Calculated properties

Formula, Space group, System, Method, Result
Al4Ta2Zr, No. 139, "(101) face, 4.2 Å thick film", GGA-PBEsol, work function 4.5 eV
GaCr2Se4, No. 227, "neutral native selenium interstitial, 28-atom supercell", HSE, density of states within about 0.4 eV of the Fermi level 0.230 states/eV per atom; spin polarisation near the Fermi level 38.18 %; net spin moment of the cell 25.86 μB; largest spin moment on one atom 3.402 μB